Calculated properties

- fcc Ir(111) substrate with a thin melt-and-quench TiN coating, layer areal density 45 atoms/nm², average of 2 samples, 102 Å² in-plane cell: r2SCAN + Boltzmann transport (remark: this method missed its lab check; a learned potential made the layer; so thin a layer can crystallize, which makes the result depend on the cell) surface diffuseness 1 − p (0 = fully specular) 0.689, dρ/d(1/t) per surface in the thick-film limit 4.04 μΩ cm nm
- O deposited randomly on bcc W(110) to an areal density of 7.9 atoms nm⁻² and annealed, sample-averaged (N = 2), 114 Å² surface area per cell: LAK + Boltzmann transport (remark: the same calculation in r2SCAN missed its lab check) surface diffuseness 1 − p (0 = fully specular) 0.550, Δρ·d per surface, thick-film limit, averaged over current directions 8.97 μΩ cm nm, resistivity increase due to surface scattering times film thickness, per surface, for thick films carrying current along [001] 12.47 μΩ cm nm, resistivity increase due to surface scattering times film thickness, per surface, for thick films carrying current along [1-10] 5.44 μΩ cm nm
- Si-terminated NiSi2(111) (CaF2 structure) after random N deposition to an areal density of 7.3 atoms/nm² and a post-deposition anneal, average of 2 samples, as-cut top layer 0.78 Å above the next (Ni) layer, surface cell area 151 Å²: PBEsol + Boltzmann transport (remark: the same calculation in r2SCAN missed its lab check on pure metals) surface diffuseness 1 − p (0 = fully specular) 0.743, dρ/d(1/t) per surface in the thick-film limit 21.04 μΩ cm nm
- Al-terminated D023 Al3Zr(101) with a flat, clean surface, cut with its top layer 0.49 Å above the next (Al) layer, termination variant 2, primitive surface cell: r2SCAN + Boltzmann transport (remark: this method missed its lab check on pure metals) surface diffuseness 1 − p (0 = fully specular) 0.552, Δρ·d per surface, thick-film limit, averaged over current directions 26.88 μΩ cm nm, resistivity increase due to surface scattering times film thickness, per surface, for thick films carrying current along [010] 7.26 μΩ cm nm, resistivity increase due to surface scattering times film thickness, per surface, for thick films carrying current along [10-1] 46.73 μΩ cm nm, diffuse scattering fraction 1 - p before relaxation (0 for specular scattering) 0.526, (ρ − ρ_bulk)·d per surface of a thick film in the fully diffuse limit 48.68 μΩ cm nm